GGA-PBEsol predicts that a neutral magnesium vacancy defect (next to 2 Cu and 10 Mg) in Mg14NbCu (P-6m2) (48-atom cell) has a density of electronic states g(E) within roughly 0.4 eV on either side of the Fermi level of 0.447 states/eV per atom.
HSE06 gives a neutral ytterbium vacancy defect in cubic Laves phase YbFe2 (Fd-3m) (24-atom cell) (remark: doubtful) a density of electronic states g(E) within roughly 0.4 eV on either side of the Fermi level of 0.557 states/eV per atom.
PET-OMat-S (machine-learned potential) gives Co3Pd (I4/mmm) a formation enthalpy of 0.07 eV per atom.
PET-OMat-S+D3(BJ) (machine-learned potential) predicts that PtI2Br (C2/c) has a cell volume per atom of 30.8 Å³ per atom.
PBEsol+DMFT predicts that a BaVS3(1 1 0) slab (Cmc21) (5.7 Å film) has a computed band gap Eg of 0.00 eV.
r²SCAN predicts that a neutral interstitial lithium atom in Mg3VO4 (P2/c) (32-atom cell, from the pure elements) has a formation enthalpy of 5.81 eV.
HSE06 predicts that a neutral silver vacancy defect in AgCu2Al (P4mm) (32-atom cell, from the pure elements) (remark: doubtful: it includes the strain energy of another functional's geometry) has a formation enthalpy of 0.91 eV.
TM predicts that a neutral zirconium vacancy defect (4-fold site) in Zr6PtGe2 (P31m) (27-atom cell) has a density of electronic states g(E) within roughly 0.4 eV on either side of the Fermi level of 0.954 states/eV per atom.
r²SCAN predicts that a Zr3SnN(1 0 0) slab (Cmcm) (5.1 Å film) has an average nearest-neighbor distance of 2.354 Å, a film thickness measured between the outermost atomic centers of 4.272 Å and a min. internuclear distance of 2.150 Å.
PBEsol+DMFT gives iron replacing manganese in MnZnGa2 (P4/mmm) (1 in 8) a maximum long-time d-shell magnetic moment in the paramagnetic phase of 2.616 Bohr magnetons and a max. d-shell μ_inst of 2.970 Bohr magnetons.
evGW@r²SCAN gives orthorhombic Bi2SiO5 (Cmc21) a median of the optical transition energies of 8.716 eV.
TM predicts that Zr3InN (Cmcm) has a density of electronic states g(E) within roughly 0.4 eV on either side of the Fermi level of 0.582 states/eV per atom.